Simulation summary

zinc-blende SiC, C–C complex (CSi–CSi), 3C polytype, charge +2, Cs symmetry, atom: the defect's C with the longer distance to its nearest C, with 3 C as neighbours by r2SCAN meta-GGA (remark: the structure may be metastable in r2SCAN) => on-site IFC along the stiffest principal axis (rest of the lattice fixed) 30.8 eV/Å², intermediate principal value of the onsite force-constant tensor Φii (all other atoms clamped) 30.2 eV/Å², lowest eigenvalue of the single-atom Hessian (all other atoms frozen) 19.6 eV/Å²
transition state of the gas-phase addition W((CH3)3CN)2(N(CH3)2)2 + NH3 → W((CH3)3CNH)((CH3)3CN)(N(CH3)2)2(NH2), S = 0 pathway by ωB97X-D3(BJ) => imaginary frequency magnitude 1515 cm-1, Hirshfeld group charge Q of the atoms originating from the first reactant 0.07 e
reaction AlCpI* → Al(Cp)* + I* on Al-terminated NiAl(100) by r²SCAN+rVV10//rev-vdW-DF2 (remark: the same calculation in rev-vdW-DF2 missed its lab check; an adsorbate's ring lies on the surface, and has nearly left its metal) => activation energy from the adsorbed reactant 0.17 eV
Ga segregated to the coincidence interface between Mo(110) and TiN(001), site of lowest segregation energy, one solute atom per 0.84 nm², near-coincidence match of 12:10 surface cells, in-plane rotation 26.2°, misfit accommodated by straining TiN -1.9% and -4.1% by r2SCAN meta-GGA (remark: an idealized interface, with no sites tried inside the TiN) => shortest Ga–Mo interatomic distance involving the solute 2.50 Å, shortest Ga–Ti interatomic distance involving the solute 2.55 Å, shortest Ga–N interatomic distance involving the solute 3.37 Å, QTAIM charge of the Ga solute -0.76 e, Voronoi volume VV of solute Ga 13.6 Å³
pristine Ir(111) slab, band of the scissor of CH2 bonded to C and Ir (mixed with the C-C stretch of CH2 bonded to C and Ir; one mode per cell) at the reacting site after the step Pt(MeCp)Me3 → C9H15Pt* + H* (Pt(MeCp)Me3 dissociates at a C-H bond of the ring's methyl), 1.0 nm² supercell by r²SCAN+rVV10 (remark: not checked against measurements; the product may have lower forms) => absolute IR intensity A per cell (E-field perpendicular to the surface) 0.1 km/mol
ferroelectric orthorhombic HfO2, Al–Ta complex (AlHf–TaHf), energetically preferred configuration in each charge state by HSE06 hybrid DFT (remark: not checked against measurements) => ε(0/1-) − Ev 4.99 eV, pressure derivative of the (0/-1) level position above the valence-band maximum 17 meV/GPa, shift per unit pressure of the (0/-1) trap depth measured from the conduction band edge, EC − ET -8 meV/GPa
bare bixbyite In2O3(111), surface In atom (bonded to 5 O, and to O of the adsorbate; 0.9 Å below the adsorbate-free surface's top heavy atom) beside intact adsorbed MeOH, coverage 0.56 per nm² by r²SCAN+rVV10 => shortest In–O bond 2.14 Å, maximum In–O bond length 2.20 Å, interatomic distance of the In-O bond (substrate to adsorbate) 2.33 Å
dissociation step *CHCCHCCO → *CHCCHC + *CO on the (100) facet of Rh by harmonic transition-state theory on r²SCAN+rVV10//rev-vdW-DF2 (remark: the same calculation in rev-vdW-DF2 missed its lab check on barriers) => log10 of the forward rate constant in s⁻¹ at 200 °C 8.0, log10 of the forward rate constant in s⁻¹ at 300 °C 8.9, log10 of the forward rate constant in s⁻¹ at 400 °C 9.5, log₁₀(k_−1/s⁻¹), reverse step, per site with θ = 1 for each reacting adsorbate, T = 300 °C 0.1, log10 of the reactive sticking coefficient at 300 °C 0.0
monoclinic ZrO2 in #14, Ga–Ta complex (GaZr–TaZr), charge +1, spin 1/2, about C1 symmetry, nucleus: O with 1 Ga at 2.15 Å and 2 Zr at 2.27 to 2.30 Å, with the most spin by HSE06 hybrid DFT (remark: a lower, rearranged state exists) => ¹⁷O isotropic hyperfine coupling constant -48.8 MHz, ¹⁷O dipolar hyperfine coupling T (A∥ = a_iso + 2T) -129 MHz, nuclear quadrupole coupling constant of ¹⁷O -14.5 MHz, asymmetry parameter η 0.26, site spin magnetisation (Voronoi-cell integration) 0.892 electrons, net s-electron spin within the atom's projector augmented-wave sphere 0.013 electrons
InGaZnO4 (R3m) with [H_O] = 4.9×10²⁰ cm⁻³ (1% of all O sites), Ga and Zn separated into different layers, periodic neutral dopants, 1Ga+3Zn neighbor site, undoped r2SCAN lattice parameters, w/o SOC by LAK on r²SCAN geometries (remark: the same calculation in HSE06 missed its lab check) => Drude effective mass in the c direction of the dopant-free host with the same number of electrons in rigid bands 0.361 m_0, optical mass tensor component normal to c for undoped host bands rigidly filled to the same electron density 0.358 m_0
Nb(CH3)3Cl2* → Nb(CH2)(CH3)2Cl2* + H* on I-precovered, Si-terminated NbSi2(10-12) (5.2 I/nm²), 1.53 nm² cell by harmonic transition-state theory on rev-vdW-DF2 (remark: this method missed its lab check on clean surfaces' barriers; may be too fast, as any rise to the separated fragments isn't counted) => log10 of the forward rate constant in s⁻¹ at 200 °C -1.2, log10 of the forward rate constant in s⁻¹ at 300 °C 1.0, log10 of the forward rate constant in s⁻¹ at 400 °C 2.5, log10(sr) at 300 °C, with sr the reactive sticking coefficient without blocking by the layer -10.4
Al(CH3CH(CH2)CH3)2(iPr-amd) adsorbed on Al/Cu-terminated η2-CuAl(001) (axes b < c < a), iPr-amd: N,N'-diisopropylacetamidinate by rev-vdW-DF2 (remark: this method missed its lab check; some starts fell apart, so it may be short-lived) => surface binding energy of the adsorbate, Eb (negative if bound) -1.36 eV, E_form using solid Al and CH4, NH3 and H2 gases as references 9.14 eV
SiH2Cl2* → SiH2Cl* + Cl* on Ni/Si-terminated NiSi(111) with 1.7 preadsorbed CH2CHCH2 per nm², 1.16 nm² surface supercell by r²SCAN+rVV10//rev-vdW-DF2 (remark: the same calculation in rev-vdW-DF2 missed its lab check on clean surfaces' barriers; the saddle is mainly another motion than the bond's breaking) => activation energy from the adsorbed reactant 0.00 eV, reverse activation energy relative to the separately adsorbed products 1.58 eV
aqueous conversion of [Ge(C7H5O3)(OH)3(H2O)] (trigonal bipyramidal, singlet, ligand bound by 1 carboxyl O, protonated at phenolic O) to [Ge(C7H5O3)(OH)3] (tetrahedral, singlet, ligand bound by 1 carboxyl O, protonated at phenolic O), balanced by liquid water; ligand, in any protonation state: salicylate by ωB97M-V/SMD//B3LYP-D4 with no outer waters (remark: not checked against measurements) => standard free energy change ΔG° at 25 °C -17.4 kJ mol⁻¹
polar orthorhombic (Pca21) Hf0.25Zr0.75O2 with La on 12.5% of the cation sites and compensating vacancies on 3.12% of the O sites, fully relaxed, one Zr21Hf7La4O62 special quasirandom structure (SQS), single-domain, x_1 along the long axis and x_3 along P, with P referenced to fluorite by DFT-LDA (remark: not checked against measurements; the polar phase is strongly distorted) => stiffness matrix element C11 335 GPa, stiffness matrix element C22 391 GPa, stiffness matrix element C33 377 GPa, stiffness matrix element C23 149 GPa, stiffness matrix element C13 125 GPa, stiffness matrix element C12 139 GPa
a-In–Ga–Zn–O with cation ratio In:Ga:Zn = 5:1:6, O atom (bonded to 2 In and 2 Zn at 1.95 to 2.31 Å), melt-quench model no. 6, without defects by HSE06 on r²SCAN geometries (remark: such values missed their lab check; a learned potential made the glass) => ¹⁷O quadrupolar coupling constant C_Q -3.10 MHz
reaction 13 Al(C2H5)3(g) + 5 Ni(CH2CHCH2)2(g) → Ni5Al3(s) + 10 Al(CH2CHCH2)(C2H5)2(g) + 19/2 C2H4(g) + 19/2 C2H6(g) by rev-vdW-DF2 (remark: this method missed its lab check, putting depositions too far uphill) => E_elec(products) − E_elec(reactants) -7.71 eV, reaction free energy at 200 °C with each gas at 1 bar -14.02 eV, reaction free energy at 300 °C with each gas at 1 bar -15.30 eV, reaction free energy at 400 °C with each gas at 1 bar -16.52 eV
a-In-Zn-O (cation ratio In:Zn = 1:3), O atom (bonded to 3 In and 1 Zn at 2.10 to 2.20 Å), melt-quench model no. 6, without defects by HSE06 on r²SCAN geometries (remark: such values missed their lab check; a learned potential made the glass) => ¹⁷O quadrupolar coupling constant C_Q 2.38 MHz
I* on Si-terminated tetragonal WSi2(112) pre-covered with 5.6 I nm⁻², 1.24 nm² surface supercell by rev-vdW-DF2 (remark: this method missed its lab check on clean surfaces; the surface itself rearranges; the layer rearranges into a higher form than its reference, and a lower one may exist; the layer has a lower arrangement that the search missed; may include a further rebuilding of the surface) => surface binding energy of the adsorbate, Eb (negative if bound) -1.65 eV, E_ads − E_ads(clean surface), positive if weaker 1.10 eV
wurtzite AlN in #186, C–C complex (CN–CN), charge +3, spin 1/2, about Cs symmetry, nucleus: Al with 4 N at 1.87 to 1.91 Å, 3.8 Å from the atom with the most spin, mean of 2 alike by HSE06 hybrid DFT => aluminum-27 nuclear quadrupole coupling eQV_zz/h -3.10 MHz, asymmetry parameter η 0.59, site spin magnetisation (Voronoi-cell integration) 0.002 electrons, l = 1 component of the spin population in the atom's PAW sphere 0.001 electrons
La-W co-doped m-ZrO2 (P21/c), 12.5 cat% La and 6.25 cat% W, relaxed lattice parameters and positions (zero stress), one Zr26La4W2O64 SQS, no configurational averaging by r2SCAN meta-GGA (remark: not checked against measurements; the monoclinic phase is strongly distorted) => shortest edge length of the pseudo-cubic unit cell 5.188 Å, length of the middle pseudocubic axis 5.238 Å, longest cell edge in the pseudocubic setting 5.497 Å
a-Ga-Zn-O (cation ratio Ga:Zn = 2:1), O atom (bonded to 2 Ga and 1 Zn; 3.11 Å from the defect) at an O vacancy (charge 0; the missing O was bonded to 2 Ga and 1 Zn; nearest metals Ga at 1.4 Å, Ga at 1.6 Å, Zn at 2.4 Å, Ga at 3.1 Å and Ga at 3.3 Å) by r2SCAN meta-GGA (remark: not checked against measurements; a learned potential made the glass; with the core hole its sign may differ) => initial-state O 1s core-level binding energy shift relative to the O average in the defect-free film 0.30 eV, ΔEB(O 1s, initial state) with respect to the same site in the defect-free cell 0.05 eV
hexagonal InN, Se replacing N (SeN), μi = μi(pure element) for every species by r²SCAN with HSE06 band edges (remark: an unsure finite-size correction; not converged with the cell's size; not checked against measurements) => formation energy for EF in the middle of the band gap -1.21 eV, favoured charge state with the Fermi energy at the middle of the band gap 1 e
antiparallel bilayer of WGe2N4 in AbBcBbA CbBaBbC stacking, registry given bottom first, anions in caps by rev-vdW-DF2 (remark: not checked against measurements) => theoretical band-gap energy 1.23 eV
hexagonal BN, B–vacancy complex (BN–VN), at the measured lattice, charge 0, spin 1/2, about Cs symmetry, nucleus: N with 3 B at 1.44 to 1.45 Å, 3.59 Å from the atom with the most spin, mean of 2 alike by r²SCAN on HSE06 geometries => ¹⁴N NQCC -0.03 MHz, site spin magnetisation (Voronoi-cell integration) 0.018 electrons
nitrogen dangling bond with three Ga neighbours plus an added F atom, near the interface of SiO2 grown on the polar faces of GaN, in the GaN, 1.1 Å away from interface 2 with SiO2, nitrogen face (000-1) by r2SCAN meta-GGA (remark: one site in one model; shallow levels aren't counted; a lower structure may be missing; the passivant doesn't stay bonded at the defect; the defect moves or rebonds away from this site) => equilibrium charge state with EF = E_VBM of GaN 0.00 e, favored charge state under n-type-limit conditions, EF = EC of GaN -2 e
amorphous In-Ga-Zn oxide (In:Ga:Zn = 5:1:3), In atom (bonded to 6 O at 2.14 to 2.29 Å), defect-free, quenched sample 6 by r2SCAN meta-GGA (remark: such values missed their lab check, which had only other elements; a learned potential made the glass) => ¹¹⁵In NQCC (C_Q) -139 MHz, electric field gradient asymmetry parameter 0.76
amorphous MgAl2O4 network, one triplet O2 molecule by transition-state theory on r²SCAN on r²SCAN+rVV10 geometries (remark: not checked against measurements; a learned potential made the glass; the search can miss sites where the gas takes an electron or reacts; for the intact gas, which may also react with the glass; uncertain by an order of magnitude or more; a real film may be far more permeable; in some cells the gas is partly an ion, which semilocal DFT favours, or some of the gas's spin passes to the glass, or one of the path's saddles is unconfirmed, so the barrier may be too low, or a lower path may be missing, or what the saddle joins is unconfirmed, or another electronic state may be lower, or the top is approximate, as no saddle converged, or the gas reacts beyond the saddle, or the barrier is only a lower bound for its path) => common logarithm of the infinite-dilution permeability in mol m⁻¹ s⁻¹ Pa⁻¹ at T = 25 °C (median of 5 supercells) -75.3, common logarithm of the infinite-dilution permeability in mol m⁻¹ s⁻¹ Pa⁻¹ at T = 200 °C (median of 5 supercells) -53.3, common logarithm of the infinite-dilution permeability in mol m⁻¹ s⁻¹ Pa⁻¹ at T = 400 °C (median of 5 supercells) -42.1
reaction NiCl2* → NiCl* + Cl* on Ni-terminated δ-Ni2Si(100) (axes b < a < c) precovered with 3.8 N(CH3)2 per nm², 1.05 nm² surface supercell by r²SCAN+rVV10//rev-vdW-DF2 (remark: the same calculation in rev-vdW-DF2 missed its lab check on clean surfaces' barriers; the layer rearranges into a higher form than its reference, and a lower one may exist; may include the slab's own magnetism; the surface itself rearranges) => reverse activation energy relative to the separately adsorbed products 0.90 eV
2H-WSe2 (P63/mmc) doped on the Se site to Sb/(Sb + Se) = 6.25% (2.0×10²¹ cm⁻³), bulk layered structure, periodically repeated neutral impurities, r2SCAN+rVV10 lattice of the pure host, spin-orbit coupling not included by r²SCAN on r²SCAN+rVV10 geometries (remark: not checked against measurements) => energy of the conduction-band valley on the K→H line at 0.25 of its length relative to the CB minimum, undoped host 0.255 eV, doped-minus-undoped energy of the conduction valley at 0.25 of the way from K to H relative to the conduction band edge 0.051 eV, depth of the K valence valley below the VBM, undoped host 0.225 eV
H2O2 + In(OH)2(NHInF2(H2O))(H2O) → InF2(OOH)(H2O) + In(OH)2(NH2)(H2O) in aqueous solution, 1 molar in pure water, molecules treated as undissociated, explicit solvent omitted by ωB97M-V/SMD//B3LYP-D4 (remark: checked against only a few measurements) => free energy of reaction ΔGr (T = 25 °C) 24.3 kJ mol⁻¹, electronic energy of reaction 40.4 kJ mol⁻¹
a-In–Ga–Zn–O with cation ratio In:Ga:Zn = 1:2:1, random O atom, without defects by r²SCAN with half a core hole (remark: such values missed their lab check; a learned potential made the glass) => O K-edge XAS onset energy averaged over 64 sites (at a cross section of 0.25 Mb, broadened by 1 eV, aligned to the experimental ZnO peak) 532.26 eV, minimum O K-edge absorption onset over 64 sites (cross-section threshold 0.25 Mb, 1 eV broadening, calibrated to the measured ZnO peak) 530.89 eV, highest site-resolved O K-edge NEXAFS onset (64 sites, threshold of 0.25 Mb, spectra broadened by 1 eV and calibrated to the experimental peak of ZnO) 533.45 eV, 1σ width of the distribution of O K-edge absorption onset energies over 64 sites 0.53 eV, mean O K-edge absorption threshold energy over the 6 sites coordinated to 2 Ga and 1 Zn (defined at 0.25 Mb, 1 eV broadening, energy axis calibrated on the measured ZnO peak) 532.80 eV, O K-edge XAS onset energy averaged over the 3 sites coordinated by 3 Ga (at a cross section of 0.25 Mb, broadened by 1 eV, aligned to the experimental ZnO peak) 533.06 eV